First-principles data

Compound	Space group	Functional	Volume per atom [Å3/atom]
K2Co3(P2O7)2·2H2O	P2_1/c	r2SCAN+U	11.6
Mg4Rh2PtAu	R-3m	DFT (r2SCAN)	15.3
MgRh2Al	P4/mmm	DFT (r2SCAN)	13.8
Ta2Nb5W	I4/mmm	DFT (r2SCAN)	17.7
Th4PaO10	I4/m	DFT (r2SCAN)	14.5
KNaHgSe2	P2/c	r2SCAN+rVV10	30.8
Cu3AgZn2	C2/m	DFT (r2SCAN)	13.2
ZrMnPt2	I-4m2	DFT (r2SCAN)	16.4